We ran BLYP on orthorhombic WPt4Pd in Pmmm and found that its density of electronic states g(E) within roughly 0.4 eV on either side of the Fermi level is 0.881 states/eV per atom.